Simulation summary

With r2SCAN, we obtain for Sc4PdPt2 (R-3m) a density of 8.22 g/cm³, an energy above competing phases of 12 meV/atom, a cohesive energy of 5.59 eV/atom and a states at Fermi level of 0.51 per eV per atom. Calculations on OsSbTe (P21/c) with r2SCAN+rVV10 yield a density of 10.94 g/cm³, an energy above competing phases of -12 meV/atom and a cohesive energy of 4.77 eV/atom. Experimentally, OsSbTe (P21/c) has a density of 10.96 g/cm³ (arsenopyrite type, 298 K, X-ray density). With r2SCAN, we obtain for jeppeite (K2Ti6O13) (C2/m) a density of 3.57 g/cm³, an energy above competing phases of -21 meV/atom and a cohesive energy of 6.38 eV/atom. Experimentally, it has a density of 3.3 g/cm³ (single crystal, whisker). Calculations on Mn4Pt10ZnGe (P2/m) with r2SCAN yield a density of 16.14 g/cm³, an energy above competing phases of 0 meV/atom, a cohesive energy of 5.29 eV/atom and a states at Fermi level of 0.37 per eV per atom. Calculations on SrTeO4 (Pbcn) with r2SCAN yield a density of 5.01 g/cm³, an energy above competing phases of -112 meV/atom and a cohesive energy of 4.53 eV/atom. With r2SCAN+U, we obtain for triclinic GaTiF6 (gallium titanium fluoride) (P-1) a density of 3.84 g/cm³ and an energy above competing phases of 0 meV/atom. Calculations on zinc-blende GaAs with r2SCAN yield a density of 5.27 g/cm³, an energy above competing phases of -450 meV/atom and a cohesive energy of 3.30 eV/atom. Experiment gives it a density of 5.3161 g/cm³ (298 K, given as specific gravity) and a cohesive energy of 3.26 eV per atom (bulk 3D crystal). With r2SCAN+rVV10, we obtain for trigonal Ni8Zn intermetallic (P-31m) a density of 9.29 g/cm³, an energy above competing phases of 22 meV/atom, a cohesive energy of 4.59 eV/atom and a states at Fermi level of 1.06 per eV per atom. Calculations on monoclinic Sr2MgTeO6 (C2/m) with r2SCAN+rVV10 yield a density of 5.72 g/cm³, an energy above competing phases of -73 meV/atom and a cohesive energy of 5.15 eV/atom. With r2SCAN, we obtain for Ni2In-type CaF2 (P63/mmc) a density of 3.60 g/cm³, an energy above competing phases of 191 meV/atom and a cohesive energy of 5.33 eV/atom. In experiments on CaF2 (Fm-3m), the cohesive energy is 374 kcal/mol. In experiments on CaF2 (cubic, Fm-3m), the density is 3.18 g/cm³ (293 K). Calculations on triclinic Bi24AuSb7S48 (P1) with r2SCAN+rVV10 yield a density of 6.03 g/cm³, an energy above competing phases of 44 meV/atom and a cohesive energy of 3.27 eV/atom. Calculations on orthorhombic MgHg2Te2S (Cmc21) with r2SCAN+rVV10 yield a density of 6.48 g/cm³, an energy above competing phases of 137 meV/atom and a cohesive energy of 2.43 eV/atom. Calculations on YMnIr (Imma) with r2SCAN+rVV10 yield a density of 10.49 g/cm³, an energy above competing phases of -29 meV/atom, a cohesive energy of 5.80 eV/atom and a states at Fermi level of 0.64 per eV per atom. Calculations on tetragonal ordered Mg0.5Hg0.25Zn0.25Se (I-42m) with r2SCAN+rVV10 yield a density of 5.09 g/cm³, an energy above competing phases of 29 meV/atom and a cohesive energy of 3.09 eV/atom. Calculations on Pd2Se3 (Cmcm) with r2SCAN+rVV10 yield a density of 6.57 g/cm³, an energy above competing phases of 27 meV/atom and a cohesive energy of 3.72 eV/atom. With r2SCAN, we obtain for rhombohedral LuBi3O6 (lutetium bismuth oxide) (R-3) a density of 8.83 g/cm³, an energy above competing phases of 67 meV/atom and a cohesive energy of 4.68 eV/atom. With r2SCAN, we obtain for cubic Nb6AuSb (niobium gold antimonide) (Pm-3) a density of 10.04 g/cm³, an energy above competing phases of 59 meV/atom, a cohesive energy of 5.73 eV/atom and a states at Fermi level of 1.57 per eV per atom. Calculations on tetragonal V2Pt3 intermetallic (I4/mmm) with r2SCAN yield a density of 15.83 g/cm³, an energy above competing phases of 29 meV/atom, a cohesive energy of 5.89 eV/atom and a states at Fermi level of 0.65 per eV per atom. With r2SCAN, we obtain for cubic LiBa4Ta3O12 (lithium barium tantalum oxide) (Im-3m) a density of 7.73 g/cm³, an energy above competing phases of 45 meV/atom and a cohesive energy of 6.59 eV/atom. With r2SCAN, we obtain for orthorhombic Mg2InAsN4 (Pmn21) a density of 4.79 g/cm³, an energy above competing phases of -12 meV/atom and a cohesive energy of 4.01 eV/atom. Calculations on monoclinic Y3Au7Si4 (yttrium gold silicide) (C2/m) with r2SCAN yield a density of 11.18 g/cm³, an energy above competing phases of 27 meV/atom, a cohesive energy of 4.56 eV/atom and a states at Fermi level of 0.28 per eV per atom. With r2SCAN, we obtain for hexagonal TiCrAs (titanium chromium arsenide) (P-62m) a density of 6.49 g/cm³, an energy above competing phases of 80 meV/atom, a cohesive energy of 4.29 eV/atom and a states at Fermi level of 0.67 per eV per atom. With PBEsol, we obtain for FeSi-type CrSi a density of 5.65 g/cm³, an energy above competing phases of 81 meV/atom and a states at Fermi level of 1.07 per eV per atom. Measurements on CrSi (P213) find a density of 5.43 g/cm³ (pycnometry). With r2SCAN+rVV10, we obtain for rhombohedral LiPbI3 (lithium lead iodide) (R-3) a density of 5.35 g/cm³, an energy above competing phases of 30 meV/atom and a cohesive energy of 2.75 eV/atom.